DFT results

compound	space group	system	functional	average volume per atom [Å3/atom]
Cd2Hg4Se3S3	P1	+1% biaxial strain parallel to (010)	HSE06	27.9
YIrIn	C2/m	-	HSE06	22.0
Ti4C2AsSe	P-6m2	-	r2SCAN	13.3
Hf3SiC	Cmcm	-2.4% biaxial strain parallel to (001)	PBEsol	15.6
Cu2Bi2SnO4SeS	Cmcm	-	r2SCAN	15.1
Ba2LuBiO6	C2/m	-	HSE06	15.5
Hf3TiRh4As4	Pm	-	HSE06	15.7
Ir5Ni3	Cmmm	-	PBEsol	12.8
TiCoNi2Al4	P4/mmm	-	MS-B86bl	12.9
2H-WSSe	P63mc	-	rev-vdW-DF2	18.9
Co3Zn2B2	Cmmm	FM	PBEsol	9.6
CsAg2CdF5	Immm	-	LDA	16.1